With PBE0-D3(BJ), we obtain for the gas-phase reaction Si(GeH3)Cl3 → SiCl3 + GeH3 a R(Si-Ge_LG) in the reactant, LG = leaving group of 2.362 Å, a summed Wiberg-Mayer bond order to the departing ligand of 0.90, a relaxed bond stiffness (inverse compliance) of the bond being cleaved of 167 N/m, a Σq_Bader over the atoms of the leaving ligand, reactant state of 0.08 e and a D_e to unrelaxed fragments of 308 kJ mol⁻¹.